Within r²SCAN, the MgZn₄S₃Te₂(112̄0) surface in R3m (6.0 Å slab) is found to have an electron affinity (EA) of 3.22 eV.
the MgY₃Pd₂CuAl₂(110) surface in Amm2 (5.7 Å slab) was studied in r²SCAN, where its N(E) within ~0.2 eV of EF equals 0.633 states/eV per atom.
Within HSE, neutral antisite Rh on the Y sublattice in YScRhNi in F4̄3m (32-atom simulation cell, with respect to the elemental phases) (remark: doubtful: it includes the strain energy of another functional's geometry) is found to have a ΔEf of 1.10 eV.
Bi substituting for Se in La₂OSeF₂ in R3̄m (doped with 16.7% bismuth) was studied in GGA-PBEsol (remark: doubtful: the moment doesn't fit the electron count, so bands are partly filled on this k-mesh), where its total magnetic moment per cell equals 0.750 Bohr magnetons and its max. atomic spin moment ms equals 0.324 Bohr magnetons.
CoGa₂Al₆ in Immm was studied in OFR2 (remark: doubtful: it includes the strain energy of another functional's geometry), where its formation energy equals -0.19 eV/atom.
RbKMoCl₄Br₂ in C2 was studied in optPBE-vdW (remark: doubtful: it includes the strain energy of another functional's geometry), where its enthalpy of mixing ΔH_mix from the C2/m end members K₂MoCl₄Br₂ and Rb₂MoCl₄Br₂ equals 1.674 meV/atom.
Within Stillinger-Weber (force field), Cd4HgSSe4 in Imm2 is found to have a G_VRH of 29.95 GPa, an isotropic Young's modulus in the Voigt–Reuss–Hill (VRH) scheme of 76.12 GPa, an isotropic Poisson ratio (VRH) of 0.271, a longitudinal sound velocity vl (polycrystalline) of 3.951 km s⁻¹, a polycrystalline transverse sound velocity of 2.215 km s⁻¹ and a ΘD (elastic) of 244.2 K.
Sc₂HfN₂ in R3̄m was studied in r²SCAN, where its unit-cell edge length a equals 3.215 angstrom and its unit cell dimension c equals 23.76 angstrom.
Within BLYP, W substituting for Zr in zircon-type ZrSiO₄ (1 out of 8) is found to have a total magnetic moment per cell of 1.999 Bohr magnetons and a max. atomic spin moment ms of 1.603 Bohr magnetons.
Within WC, the (10-10) surface of Fe2Co2PtNi in P-3m1 (7.0 Å film) (remark: doubtful: it includes the strain energy of another functional's geometry) is found to have a surface energy per unit area of 2.22 J/m^2.
MnFe₄B₂P in Fmmm was studied in GGA-PBEsol, where its N(E) within ~0.4 eV of EF equals 0.870 states/eV per atom, its spin polarization near EF equals -21.70 % and its max. atomic spin moment ms equals 1.927 Bohr magnetons.
Within PET-MAD-S 1.6 (machine-learned potential), LaTlSeTe in R3m is found to have a cell volume per atom of 35.5 A^3/atom.
Cs₂KCr₃Te₆ in C2/m was studied in MACE-MPA-0 (machine-learned potential), where its polycrystalline transverse sound velocity equals 1.963 km s⁻¹ and its ΘD (elastic) equals 203.1 K.
Within GGA-PBEsol, the (110) surface of Ta2Sn in I4/mmm (10.0 Å film) is found to have a surface energy per unit area of 1.83 J/m^2.
Within r2SCAN+SOC, neutral antisite Cu on the Pt sublattice (4-fold site) in Ba₂Pt₃CuGe₄ in P4̄m2 (30-atom simulation cell, with respect to the elemental phases) (remark: doubtful: it includes the strain energy of another functional's geometry) is found to have a ΔEf of 1.06 eV.
Within GGA-PBEsol, ordered Si₁.₅Ge₀.₅C in Cm is found to have a N(E) within ~0.2 eV of EF of 0.214 states/eV per atom.